Q: What does r²SCAN+rVV10 give for CrGeTe3 (space group R-3)?
A: The formation energy is -0.3 eV/atom.